Compound; Space group; System; Theory; Remark; Result
hexagonal lanthanum rhodium boride (LaRh3B2); P6/mmm; -; r2SCAN meta-GGA; -; net moment 0.0 μB per atom
trigonal barium tin germanide (Ba3Sn4Ge2); P3m1; -; r2SCAN meta-GGA; -; "shear modulus 24 GPa; Young's modulus 60 GPa"
tetragonal iron palladium aluminum boride (FePd6AlB); P4; -; r2SCAN meta-GGA; -; volume 14 Å³ per atom
orthorhombic LiSr4CuNi2N4; Cmmm; ISPIN = 1; r2SCAN meta-GGA; -; "density 4.78 g/cm³; states at Fermi level 1.054 per eV per atom"
RhSiSe3Cl; C2/m; -; r2SCAN+rVV10; -; "density 4.71 g/cm³; energy above competing phases 18 meV/atom; cohesive energy 4.06 eV/atom"
I-Cu2WS4; I-42m; -; the RPA on formation and cohesion (on r2SCAN's orbitals); -; "formation energy by the RPA -0.47 eV per atom; cohesive energy by the RPA 4.17 eV per atom"
monoclinic Tc2OBr2Cl4(20-1) surface; C2/m; -; r2SCAN+rVV10; -; surface energy 0.2 J/m²
trigonal magnesium beryllium arsenide (MgBe2As2); P-3m1; -; r2SCAN meta-GGA; -; energy of formation -0.4 eV per atom
NaLi3Sr2S4; P3m1; -; r2SCAN+rVV10; -; "density 2.70 g/cm³; energy above competing phases 45 meV/atom; cohesive energy 4.05 eV/atom"
orthorhombic SrCaHf2Ta4O12; Pmm2; -; r2SCANh; -; "density 9.32 g/cm³; energy above competing phases 36 meV/atom"
Mg3IrO6; Ia-3; -; r2SCAN meta-GGA; -; "shear modulus 79 GPa; Young's modulus 200 GPa"
orthorhombic copper manganese gallium oxide (CuMnGaO4); Imma; -; r2SCAN+rVV10; -; volume 10 Å³ per atom
monoclinic tantalum niobium oxide (Ta4Nb2O15); C2/m; -; r2SCAN meta-GGA; -; energy of formation -3.0 eV per atom
monoclinic iron silicide (FeSi); P21/c; (001) surface; r2SCAN meta-GGA; -; surface energy 1.9 J/m²
orthorhombic sodium iron nitride (Na2FeN2); Ibam; double counting: following, bands: r2scan, kelvin: 600; r2SCAN+DMFT at 600 K, paramagnetic; -; "paramagnet's gap by DMFT 0.0 eV; paramagnet's largest lasting local moment along one axis by DMFT 0.93 μB; largest instantaneous local moment along one axis by DMFT 1.98 μB"
SrO2; P63/mmc; (21-30) surface; r2SCAN meta-GGA; perhaps lowered by a distortion; surface energy 0.3 J/m²